First-principles data

MEAM (force field) run on B2 CoFe, -2% isotropic strain within the (001) plane finished: energy relative to the unstrained cell = 3.911 meV/atom, mean in-plane stress, positive in tension = -2.476 GPa
rSCAN run on IrPtSi2 in Pmm2 finished: energy of formation = -0.55 eV/atom